Relaxed structures from a DFT study of In on Hf's site near the interface of amorphous HfO2 on amorphous InGa3Zn2O8

They can include metastable forms and reference structures, such as a clean host or a free molecule. Learned potentials proposed many of the starting structures, and made any amorphous part.

A periodic cell (Ga60Hf79In21O320Zn40, charge +1), relaxed in HSE06:
520
Lattice="11 11 0 -11 11 0 0 0 25.96" pbc="T T T"
O -4.731 8.361 0.027
Ga 0.853 4.85 0.189
Ga 0.836 15.828 0.15
O 0.617 1.332 0.391
O 0.604 12.315 0.402
Ga -9.219 9.317 0.544
Ga 1.817 9.341 0.573
O 4.503 5.74 0.709
O -6.741 10.977 0.663
O 4.32 10.979 0.661
O 4.49 16.734 0.728
O 0.574 18.947 0.714
O 0.583 8 0.779
O -7.567 8.449 0.905
O 3.473 8.456 0.909
O -0.789 16.82 0.897
O -0.743 5.833 0.955
Zn -6.269 12.882 0.994
Zn 4.74 12.892 0.997
In -1.274 2.44 1.108
In -1.279 13.416 1.097
O -3.333 9.944 1.347
O 7.667 9.963 1.283
O 1.788 16.475 1.647
O -3.803 16.856 1.637
O 1.825 5.491 1.675
O -3.827 5.86 1.728
Zn -3.746 11.84 1.73
Zn 7.257 11.852 1.687
Zn -3.935 7.957 1.815
Zn 7.075 7.958 1.786
In 9.733 9.829 1.841
In -1.25 9.821 1.859
O -10.037 10.317 1.913
O 1.003 10.334 1.948
Zn -5.294 15.579 2.045
Ga -6.528 9.762 2.092
Ga 4.502 9.774 2.104
Ga -9.624 12.275 2.136
Ga 1.375 12.271 2.149
O -4.808 13.612 2.139
O 6.198 13.617 2.141
Zn 5.692 15.579 2.097
O -7.874 13.013 2.186
O 3.126 13.011 2.182
Ga 0.471 17.749 2.219
Ga 0.504 6.759 2.264
O -1.954 7.789 2.345
O -1.958 18.805 2.323
O 0.568 3.014 2.399
In 3.46 6.763 2.448
O 0.56 14.002 2.403
In 3.427 17.757 2.442
Ga -2.106 5.598 2.544
O -1.679 11.852 2.489
O 9.308 11.86 2.477
O -2.139 14.696 2.538
Ga -2.126 16.572 2.509
O -2.126 3.717 2.552
Zn 2.623 3.835 2.698
Zn 2.593 14.832 2.688
O -5.809 8.071 2.86
O 5.225 8.072 2.858
O -5.264 11.043 3.003
O 5.763 11.05 2.999
O 1.709 7.843 3.14
O 1.665 18.831 3.114
O 4.237 4.918 3.354
O -7.715 10.16 3.439
O 4.198 15.91 3.359
O 3.32 10.165 3.459
O -0.439 16.767 3.509
O -0.406 5.777 3.551
Zn -3.482 13.859 3.627
Zn 7.532 13.859 3.624
Ga -9.542 9.636 3.711
Ga 1.492 9.644 3.736
Zn -6.987 11.992 3.71
Zn 4.03 12.005 3.708
Ga 0.175 4.061 3.897
Ga 0.149 15.057 3.889
O -0.719 9.644 4.002
O -0.729 20.645 3.987
O -9.851 11.738 4.054
O 1.158 11.739 4.082
O -2.813 6.057 4.299
O -2.855 17.05 4.252
In -1.956 7.959 4.501
Ga -4.272 10.645 4.478
Ga 6.742 10.649 4.478
In -0.926 11.793 4.52
In 10.072 11.798 4.505
In -1.957 18.941 4.477
O 1.911 4.273 4.56
O 1.878 15.282 4.556
Ga -5.572 7.869 4.704
Ga 5.445 7.869 4.712
O -3.918 8.879 4.665
O 7.094 8.882 4.671
O 3.48 6.903 4.875
O -2.989 11.958 4.949
O 8.015 11.971 4.945
O 3.459 17.908 4.867
O -0.739 2.958 5.046
O -0.767 13.962 5.044
O -4.411 14.566 5.102
O 6.589 14.582 5.086
Ga 3.475 5.058 5.153
Ga 3.443 16.061 5.15
O -7.328 12.94 5.289
O 3.677 12.951 5.284
Ga -3.781 5.198 5.556
O 1.612 9.294 5.588
Ga -3.781 16.189 5.55
O 1.597 20.302 5.566
O -5.106 6.439 5.715
O 5.905 6.439 5.726
O -5.133 11.236 5.989
O 5.875 11.233 5.987
In -9.112 12.224 6.015
In 1.9 12.233 6.026
Ga 2.767 8.023 6.128
Ga 2.76 19.044 6.11
Zn -5.944 13.891 6.186
Zn 5.064 13.904 6.166
O -6.429 8.702 6.324
O 4.578 8.692 6.334
O -1.266 18.886 6.428
O -0.196 0.325 6.545
O -1.263 7.896 6.453
O -0.194 11.327 6.569
Zn 0.016 9.32 6.694
Zn 0.003 20.318 6.672
Ga -0.541 3.394 6.814
O 4.074 4.532 6.832
Ga -3.558 12.1 6.774
Ga 7.453 12.102 6.772
Ga -0.551 14.403 6.81
O 4.066 15.533 6.818
Ga -6.26 10.378 7.126
Ga 4.746 10.371 7.118
O 1.051 2.613 7.333
O -0.439 5.137 7.307
O -3.036 5.187 7.268
O 1.053 13.636 7.314
O -0.449 16.149 7.286
O -3.037 16.182 7.261
Zn 5.677 7.241 7.422
Zn -5.324 7.256 7.405
O -7.978 10.995 7.38
O 3.034 11.001 7.39
O -1.905 2.325 7.577
Ga -1.855 6.606 7.619
O -4.671 13.325 7.589
O -1.904 13.334 7.591
O 6.328 13.329 7.57
Ga -1.873 17.617 7.614
O 2.064 7.423 7.712
O 2.056 18.453 7.695
O -2.687 10.77 7.794
O 8.319 10.765 7.79
O -3.583 7.651 8.229
O 7.427 7.651 8.221
Ga 9.931 11.646 8.198
Ga -1.084 11.658 8.209
Zn 0.935 16.926 8.249
Zn 0.947 5.894 8.291
O -5.21 10.398 8.613
O 5.792 10.386 8.61
In -3.297 3.612 8.681
O 0.425 9.808 8.667
In -3.299 14.618 8.698
Ga 4.229 15.687 8.744
O 0.409 20.83 8.651
Ga 4.231 4.686 8.768
O -6.435 6.674 8.875
O 4.564 6.677 8.897
Ga -3.538 9.419 8.854
Ga 7.466 9.414 8.851
Ga -8.794 10.349 8.903
Ga 2.212 10.348 8.909
Zn 1.811 2.664 9.024
Zn 1.791 13.663 9.012
O 3.784 13.898 9.148
O -0.782 6.896 9.212
Zn 5.495 12.546 9.178
Zn -5.503 12.567 9.212
O -7.204 13.896 9.167
O -0.782 17.914 9.197
Ga 2.869 7.401 9.448
Ga 2.876 18.414 9.421
O -4.969 15.662 9.546
O 6.027 15.651 9.541
O 2.402 5.471 9.609
O -7.521 9.196 9.567
O 3.468 9.189 9.592
O 2.397 16.485 9.556
Ga -0.26 8.692 10.013
O -9.02 11.788 9.976
O 1.962 11.795 9.969
O -1.085 12.003 10.044
O 9.928 12.013 10.029
Ga -0.257 19.705 10.003
O -2.034 9.322 10.119
O 8.968 9.334 10.122
O -3.811 13.103 10.144
O 7.195 13.068 10.098
In 6.336 6.647 10.205
In -4.65 6.652 10.174
O -2.116 4.163 10.453
O -4.553 8.842 10.48
O 6.449 8.831 10.479
O -2.093 15.172 10.452
O 1.358 7.833 10.604
O 1.372 18.859 10.579
Ga -1.422 5.87 10.682
Ga -6.114 9.897 10.666
Ga 4.893 9.895 10.665
Ga -1.409 16.882 10.675
O 1.185 3.155 10.782
O -6.153 11.715 10.783
O 4.843 11.715 10.756
O 1.153 14.171 10.759
Ga 8.333 11.946 11.003
Ga -2.68 11.962 11.031
Zn 0.501 11.449 11.14
Zn -10.494 11.473 11.135
O -2.832 6.86 11.166
In -7.663 13.014 11.216
In 3.341 13.023 11.182
O -2.825 17.864 11.158
Ga 1.875 15.858 11.332
Ga 1.896 4.822 11.419
Zn 7.274 14.485 11.584
O 0.058 16.389 11.642
O 3.587 4.027 11.739
O 0.007 5.326 11.685
Ga -3.026 8.814 11.669
Ga 7.98 8.809 11.672
Zn -3.65 14.526 11.654
O 3.525 15.044 11.703
O 0.105 9.608 11.841
O 0.126 20.633 11.832
O -5.872 6.682 11.857
O 5.13 6.663 11.903
In -0.677 3.154 12.033
In -0.649 14.149 12.026
O -3.27 10.693 12.218
O 7.724 10.693 12.198
O -6.461 9.379 12.378
O 4.571 9.386 12.385
Ga 1.161 8.049 12.49
O -2.582 13.094 12.536
O 8.4 13.102 12.501
Ga 4.742 16.076 12.514
Ga 1.183 19.079 12.47
Ga 4.791 5.05 12.58
O 0.032 1.308 12.833
O 2.134 6.325 12.825
O 0.05 12.296 12.842
O 2.147 17.361 12.813
O 2.875 11.966 12.898
O -8.131 11.986 12.953
O 6.199 15.081 12.976
O -4.68 15.169 13.073
Zn -5.283 8.067 13.182
Zn 5.73 8.07 13.198
O 1.295 3.737 13.362
O -0.383 7.424 13.397
O 7.638 8.248 13.361
O -3.38 8.255 13.357
Zn -0.63 10.41 13.449
O 1.251 14.719 13.396
O -0.362 18.47 13.376
Zn 10.418 10.416 13.464
Zn 3.483 10.229 13.609
Zn -7.496 10.25 13.631
O -1.342 15.361 13.613
O -1.288 4.22 13.792
Hf 0.283 16.575 13.819
Hf 0.26 5.536 13.857
O 2.149 8.624 14.044
Hf 1.603 1.962 14.12
Hf -3.542 11.796 14.114
Hf 7.464 11.814 14.067
Hf 1.65 12.946 14.092
O 2.141 19.655 14.05
O 4.343 5.251 14.422
O 4.307 16.283 14.351
Zn -2.064 7.493 14.526
Zn -2.036 18.484 14.529
Hf 3.197 6.927 14.711
O 8.955 10.691 14.731
O 5.804 13.006 14.714
Hf 3.198 17.957 14.697
O -2.063 10.659 14.757
O -5.216 13.054 14.769
O 4.939 7.947 14.978
O -6.065 7.974 14.966
O 0.492 10.701 15.041
Hf 5.669 14.99 15.045
O -10.465 10.789 15.07
Hf -5.229 15.021 15.128
O -4.866 10.639 15.301
O 6.146 10.612 15.272
O 8.527 13.143 15.321
O 1.687 16.698 15.35
O 1.659 5.71 15.36
O -2.444 13.088 15.356
O 3.203 13.545 15.424
O -7.677 10.613 15.533
O 3.28 10.648 15.495
O -7.935 13.476 15.526
O -3.732 5.038 15.576
O -0.944 5.971 15.592
In -1.791 15.076 15.621
O -0.887 17.022 15.571
O 0.47 2.165 15.8
Hf -1.91 4.12 15.774
O 0.625 13.034 15.837
O -3.655 15.983 15.919
Hf -9.391 9.478 16.141
Hf 1.59 9.462 16.139
Hf -0.996 11.828 16.12
Hf 9.965 11.862 16.111
Hf -6.388 12.019 16.141
Hf 4.656 11.977 16.104
O -3.049 18.943 16.14
O -3.065 7.902 16.151
Hf -4.84 8.873 16.44
Hf 6.159 8.888 16.424
O 2.719 7.705 16.601
O 2.709 18.691 16.6
O -0.01 8.119 16.706
O 0.005 19.149 16.717
O -0.066 4.129 17.03
O 5.386 14.943 17.044
O -0.047 15.082 16.955
Hf 0.664 17.226 17.02
Hf 0.646 6.205 17.053
Hf 1.964 14.049 17.07
O -5.681 14.939 17.082
Hf 1.835 3.003 17.175
O -0.926 10.376 17.529
O 10.06 10.408 17.529
O -5.538 7.193 17.55
O 5.442 7.211 17.585
O 5.975 12.205 17.628
O -2.576 4.298 17.693
Hf -1.88 8.489 17.732
O -5.066 12.214 17.667
Hf -1.873 19.522 17.72
Hf -4.181 5.625 17.797
O 3.512 12.855 17.842
Hf -4.279 16.685 17.846
O -1.481 1.862 17.885
O -3.523 9.692 17.938
O 4.914 9.735 17.904
O 7.459 9.679 17.935
O -8.84 10.112 17.889
O 2.128 10.164 17.875
O -1.412 12.785 17.922
O -7.526 12.867 17.915
O 2.135 4.865 18.017
O -6.062 9.707 17.963
O 2.156 15.854 17.997
Hf -7.333 8.085 18.445
O -2.626 15.21 18.37
Hf 3.634 8.133 18.452
O 1.027 1.809 18.597
O 1.109 13.053 18.612
O -2.773 17.835 18.636
O -2.787 6.854 18.681
Hf 5.294 13.832 18.811
Hf -0.619 14.497 18.849
Hf -0.966 3.676 18.88
O -0.278 5.803 18.894
Hf -5.755 13.842 18.856
O -0.214 16.69 18.864
O 1.614 7.583 18.996
O 1.645 18.521 19
Hf -4.669 10.908 19.24
Hf 6.4 10.93 19.234
Hf -1.06 11.343 19.314
Hf -8.368 11.504 19.335
Hf 10.05 11.466 19.265
Hf 2.656 11.552 19.307
O -5.084 15.835 19.432
O 6.057 15.764 19.416
O -0.889 19.362 19.538
O -0.915 8.506 19.558
O 3.763 6.51 19.699
O 3.821 17.448 19.67
O 6.916 13.084 19.82
O -2.349 15.448 19.769
Hf 1.722 5.677 19.912
O -4.13 13.15 19.878
Hf 1.786 16.641 19.914
O -6.411 11.929 20.022
O 4.615 11.931 19.976
O -7.772 9.415 20.107
O 3.221 9.477 20.095
O -10.257 10.765 20.143
O 0.731 10.849 20.133
O 8.363 10.787 20.136
O -2.179 4.54 20.238
O -2.756 10.83 20.191
O 0.684 3.942 20.321
Hf -1.518 17.457 20.321
Hf -1.576 6.511 20.439
O -6.894 14.426 20.446
O 4.18 14.428 20.427
O 0.701 14.932 20.426
O -1.175 2.117 20.48
Hf 0.927 8.816 20.522
O -1.134 13.075 20.481
Hf 0.942 19.764 20.525
O 6.148 9.7 20.933
O -4.912 9.717 20.966
O 2.364 12.592 21.15
Hf 4.651 5.3 21.162
O -8.685 12.6 21.164
Hf 4.736 16.311 21.174
O 0.372 6.841 21.26
O -2.971 7.683 21.337
Hf 7.63 14.249 21.298
O 0.382 17.768 21.257
Hf -3.364 14.241 21.377
O -2.838 18.598 21.372
Hf 0.529 2.346 21.544
Hf 0.557 13.241 21.571
O 2.59 5.587 21.744
O 2.656 16.587 21.738
Hf -2.965 9.61 21.849
Hf 8.129 9.579 21.807
Hf -6.669 9.027 21.884
Hf 4.346 9.061 21.863
O -0.774 9.532 21.919
O -4.445 15.863 21.941
O -0.713 20.472 21.921
O -4.375 4.89 21.976
O -5.731 7.162 22.024
O 5.274 7.165 21.998
Hf -6.828 12.994 22.014
Hf 4.213 13.01 22.007
O -1.909 16.181 22.044
O 2.265 8.449 22.142
O 2.251 19.419 22.148
O -1.885 5.695 22.45
O -6.804 10.952 22.539
O 4.231 10.96 22.522
O 6.225 13.144 22.509
O -4.787 13.169 22.518
O -6.813 14.958 22.902
O 4.23 14.963 22.896
Hf -3.864 17.626 22.853
O -2.314 2.822 22.968
Hf -3.783 6.649 22.951
O -2.325 13.678 23.02
O 0.446 3.493 23.149
Hf 1.607 6.776 23.076
Hf 1.625 17.732 23.066
O 0.39 0.943 23.24
O 0.43 11.893 23.249
O 0.469 14.416 23.158
O 7.201 8.647 23.469
O -3.827 8.672 23.522
O -2.373 10.722 23.532
O 8.672 10.701 23.48
Hf -0.328 21.135 23.74
Hf -0.392 10.144 23.753
Hf -1.384 15.343 23.841
Hf -1.378 4.407 23.903
O 0.271 8.207 23.943
O 0.296 19.168 23.932
O -6.758 8.909 24.025
O 4.291 8.92 24.007
O -7.869 12.696 24.035
O 3.162 12.699 24.023
O 5.797 5.951 24.445
O 3.107 6.371 24.383
Hf -3.922 13.159 24.437
Hf 7.09 13.207 24.418
O -2.399 17.347 24.416
O 3.089 17.341 24.403
O 0.305 5.8 24.52
O -5.219 5.949 24.472
O 0.29 16.749 24.46
Hf -7.115 10.846 24.569
Hf 3.928 10.857 24.565
Hf 1.235 2.183 24.672
O -2.509 6.524 24.717
O -4.958 11.279 24.698
O 6.082 11.295 24.674
Hf 1.261 13.151 24.688
Hf 4.115 4.472 24.784
Hf 4.122 15.47 24.781
O -9.124 10.264 24.948
O 1.951 10.29 24.99
O -3.003 3.933 25.071
Hf 7.482 9.923 25.12
O -2.993 14.881 25.063
Hf -3.536 9.931 25.187
Hf -0.834 18.325 25.343
Hf -6.383 7.44 25.361
Hf -0.821 7.357 25.412
Hf 4.634 7.447 25.351
O -5.618 13.994 25.407
O 5.395 13.992 25.403
O -0.347 3.5 25.543
O 2.308 3.823 25.467
O -1.419 9.393 25.547
O -0.356 14.465 25.517
O 2.31 14.803 25.465
O -1.423 20.349 25.493
Zn -3.763 16.484 25.736
Zn -3.809 5.495 25.826
O 6.342 8.311 25.928
O -2.82 12.247 25.917
O 8.21 12.299 25.885
